Computed values

| Crystal | Symmetry | Method | Remark | Result |
|---|---|---|---|---|
| trigonal Ge2 In2 S5 | P-3m1 | r²SCAN | - | mean electron effective mass 0.31 m_e |
| tetragonal O6 Sn2 W1 | P4_2/mnm | DFT-LDA | doubtful: it includes the strain energy of another functional's geometry | formation energy -2.05 eV/atom |